With r2SCAN+rVV10 and r2SCAN, we obtain for CsBaPS4 in Pnma, no. 62 a dimensionless Fröhlich coupling strength for electrons of 2.99, a conduction-band polaron binding energy of 61 meV, an electron polaron mass of 1.2 mₑ, a Fröhlich electron-phonon coupling parameter for holes of 4.53, an Eb (hole polaron) of 97 meV and an effective longitudinal optical phonon frequency of 20 meV. With r²SCAN, we obtain for RbNdP4O12 in C2/c a phonon free energy Fph(50 K) of 93 meV atom⁻¹, a phonon free energy Fph(100 K) of 91 meV atom⁻¹, a phonon free energy Fph(200 K) of 82 meV atom⁻¹, a phonon free energy Fph(298 K) of 66 meV atom⁻¹, a phonon free energy Fph(600 K) of -13 meV atom⁻¹ and a phonon free energy Fph(1000 K) of -169 meV atom⁻¹. With r²SCAN, we obtain for La4Si2O7S3 in I41/amd, no. 141 (for T = 600 K) a frequency at which the normalised accumulated lattice thermal conductivity for 100 nm crystallites reaches 50% of 47 cm^-1 and a frequency at which the normalised accumulated lattice thermal conductivity for 100 nm crystallites reaches 90% of 239 cm^-1. With r²SCAN, we obtain for CuVF6 in P-1, no. 2 (for T = 300 K) a median velocity of phonons carrying heat along the worst-conducting direction of 1.8 km s⁻¹ and a median lifetime of heat-carrying phonons along the direction of lowest thermal conductivity of 3.7 ps. Calculations on hole transport in Hg2GeO4 in Fddd, no. 70 with r2SCAN + SOC (remark: The undoped crystal's own electrons and holes change the coefficient by 10 μV/K or more up to 10¹⁸ per cm³ at 900 K, and the second set's often at heavier doping and lower temperature too. Those values hang on the gap, and on giving electrons and holes the same relaxation time. r2SCAN usually makes a gap too narrow. HSE06 gives these bands a gap of 2.47 eV) yield a Seebeck coefficient (1e+18 cm⁻³ doping, 300 K) of 787 μV K⁻¹, a Seebeck coefficient (1e+19 cm⁻³ doping, 300 K) of 588 μV K⁻¹, a Seebeck coefficient (1e+20 cm⁻³ doping, 300 K) of 391 μV K⁻¹ and a Seebeck coefficient (1e+21 cm⁻³ doping, 300 K) of 197 μV K⁻¹. With r²SCAN, we obtain for Zn2InPN4 in Pmn21, no. 31 (remark: signs depend on the cell's orientation) a Pockels tensor component r33 of -0.69 pm/V, a Pockels tensor component r51 of 0.53 pm/V, a Pockels tensor component r23 of -0.26 pm/V, a Pockels tensor component r13 of 0.15 pm/V and a Pockels tensor component r42 of 0.06 pm/V. Calculations on YRu4B4 in I41/acd, no. 142 with PBEsol yield a phonon cutoff energy of 98 meV. With r²SCAN, we obtain for La2Rh3Si5 in Ibam, no. 72 an electron–phonon mass-enhancement parameter λ of 0.65, a Σλ_ν/λ for the three lowest phonon branches (ν = 1–3) of 21 %, a critical temperature for superconductivity of 3.4 K, an anisotropic superconducting transition temperature of 3.7 K, a McMillan Tc of 3.9 K and a Tc^AD of 4.0 K. Measurements on it find a superconducting temperature of 4.45 K (oI40 (Co3Si5U2 type)).